Compound & Space group & Theory & Result \\
\hline
C$_{30}$H$_{40}$N$_2$O$_2$S$_4$ & P-1, no. 2 & r2SCAN+rVV10 & principal EFG component V$_{zz}$ at the O site -13.9 ×10²¹ V/m²; EFG asymmetry parameter η at the O site 0.37; magnitude of C$_Q$(O) 8.62 MHz; highest O NQR frequency 2.52 MHz; principal EFG component V$_{zz}$ at the N site -7.39 ×10²¹ V/m²; EFG asymmetry parameter η at the N site 0.18 \\
Ba$_2$P$_6$O$_{17}$ & P2$_1$/c, no. 14 & r2SCAN & atomic volume 18.2 A^3/atom \\
Rb$_3$CeY$_2$O$_6$ & C2/m, no. 12 & r2SCAN+U & CBM effective mass 0.64 m_e \\
monoclinic calcium silver uranium selenide Ca2Ag3USe6 & No. 12 & r2SCAN+rVV10 & hull distance 31 meV atom⁻¹; cohesion energy 4.20 eV per atom; mass per unit volume 6.51 g/cm3; formation energy with SOC -1.190 eV per atom \\
LiCuTe & P4/nmm, no. 129 & r2SCAN & splitting of the top two valence bands 0.00 eV \\
Sr$_2$VS$_4$ & Pnn2, no. 34 & HSE06 & calculated min. direct gap 1.77 eV \\
HfPt$_4$Cu$_3$ & I4/mmm, no. 139 & r2SCAN & atomic volume 14.5 A^3/atom \\
C$_8$H$_7$Co$_2$O$_6$P & Cc, no. 9 & r2SCAN+rVV10 & K$_0$ 28 GPa \\